Calculated properties

crystal; functional; remark; E_a along [1-10], with any defect formation energy included [eV]; E_a along [11-2], with any defect formation energy included [eV]; activation energy in the easiest direction minus the bulk value [eV]; activation enthalpy of s·δ·D_gb relative to volume diffusion, lowest-energy direction [eV]
diffusion of Ag along the Σ3 (111) symmetric tilt grain boundary with a [1-10] tilt axis in bcc Mo; r²SCAN; this method missed its lab check; 2.35; 2.35; -1.61; -2.92